Computed values

Calculations on VCoPd (C2/m) with r²SCAN yield a volume per atom of 12.9 Å³ per atom.

Calculations on Cr3Mn5 (Cmmm) with r²SCAN yield a per-atom electron population of the occupied Cr(3d) states of 5.1, a DOS-weighted average of E − E_F over occupied Cr 3d states of -2.67 eV, a per-atom electron population of the occupied Mn(3d) states of 5.6 and a DOS-weighted average of E − E_F over occupied Mn 3d states of -3.51 eV.

With r2SCAN+U, we obtain for titanium vanadium oxide (TiVO4) (Pmn2_1) a shear modulus μ of 62.1 GPa, a Young's modulus E of 166 GPa, a Poisson's coefficient ν of 0.34, a density ρ of 3.99 g cm⁻³, a hydrostatic bulk modulus of 167 GPa and a universal anisotropy of 0.89.

With r2SCAN+U+rVV10, we obtain for cesium iron palladium bromide (CsFe2PdBr8) (P1) an electron effective mass m* of 2.10 m0.

Calculations on ScHfN (P3m1) with r²SCAN yield a logarithmic volume derivative of the magnetic moment of -0.69 and a hydrostatic bulk modulus of 139 GPa.

Calculations on LaCrTeO6 (P-31c) with r2SCAN+U yield an electron effective mass m_n* (density of states) of 1.2 m0, an effective density of states for electrons at T = 300 K of 3.3e+19 cm⁻³, an energy of the next same-spin conduction band above the lowest conduction band of 0.07 eV, an effective mass of holes of 9.6 m0, a valence band DOS mass of 9.9 m0 and a N_V (300 K) of 7.8e+20 cm⁻³.

Calculations on yttrium manganese oxide (YMnO3) (P2_1/m) with r2SCAN+U yield a NN Mn–O separation of 1.89 angstrom and a NN Y–O separation of 2.27 angstrom.

With r²SCAN, we obtain for intermetallic BaCa4Pd2 (Ima2) a volume per atom of 34.4 Å³ per atom.

With r2SCAN+rVV10, we obtain for PbBiBS4 (P2_1) an electron effective mass along b of 0.37 m0, an effective electron mass at 2° to the ab-plane normal of 0.43 m0 and an electron effective mass along a direction 2° from [100] of 0.99 m0.

With r²SCAN, we obtain for intermetallic Y4Au9Al13 (P-6m2) an absorptive part of the interband relative permittivity at 0.5 eV of 84, an absorptive part of the interband relative permittivity at 0.75 eV of 62, an absorptive part of the interband relative permittivity at 1 eV of 45, an absorptive part of the interband relative permittivity at 1.25 eV of 29, an absorptive part of the interband relative permittivity at 1.5 eV of 21 and an absorptive part of the interband relative permittivity at 2 eV of 14.

With r²SCAN, we obtain for intermetallic Nb5Ir7 (Pmm2) a worst-axis ρ_0λ of 21.9 ×10⁻¹⁶ Ω m².

With HSE, we obtain for K2PdH4 (I4/mmm) a calculated minimum direct energy gap of 3.91 eV and a calculated band gap with SOC of 3.87 eV.

With r²SCAN, we obtain for intermetallic TaNb6 (I4/mmm) a Ta 5d partial density of states at the Fermi level per eV per Ta atom of 1.13 and a Nb 4d partial density of states at the Fermi level per eV per Nb atom of 1.17.

With r²SCAN, we obtain for intermetallic YScSn2 (Pmc2_1) a bulk modulus B_0 of 72 GPa.

With r²SCAN, we obtain for ScPdIn5 (P4/mmm) a per-atom electron population of the occupied Sc(3d) states of 2.0, a DOS-weighted average of E − E_F over occupied Sc 3d states of -1.94 eV, a per-atom electron population of the occupied Pd(4d) states of 9.3, a DOS-weighted average of E − E_F over occupied Pd 4d states of -3.84 eV, a per-atom electron population of the occupied In(5s) states of 1.1 and a DOS-weighted average of E − E_F over occupied In 5s states of -6.00 eV.

Calculations on intermetallic ZrIr2In7 (I4/mmm) with r²SCAN yield an average imaginary part of the interband relative permittivity (800–2500 nm) of 31.